Task: estimate the LDA result for orthorhombic GeSe (remark: doubtful).
Answer: electron effective mass 0.24 mₑ